Computed values

With DFT-PBE, we obtain for monoclinic ordered LiGaSe1.5S0.5 (#7) a volume per atom of 23.2 Å³ per atom.